DFT results

Crystal & Symmetry & Case & Theory & Remark & Result \\
\hline
MnNiS$_{4}$ & - & As$_{\mathrm{S}}$ defect (next to 1 Mn and 2 Ni) in a sheet, 1 out of 24 & HSE06 & doubtful & calculated widest gap in the density of states around E$_{F}$ 0.328 eV \\
CoNi$_{2}$Zn & I4/mmm & Pt$_{\mathrm{Co}}$ defect, 1 out of 8 & r²SCAN+rVV10 & - & mean density of states in a window of roughly ±0.4 eV centred on E$_{F}$ 0.757 states/eV per atom; spin polarization around the Fermi energy -61.34 %; max. atomic spin moment m$_{s}$ 2.023 μB \\
RbAuC$_{2}$ & P4/mmm & Na$_{\mathrm{Rb}}$ defect, 1 out of 8 & r²SCAN+SOC & - & ΔE$_{sub}$ 0.61 eV \\
Ti$_{6}$Al$_{2}$O & P$\bar{3}$m1 & (0001) surface, 9.3 Å thick layer & SCAN+rVV10 & - & work function Φ 4.58 eV \\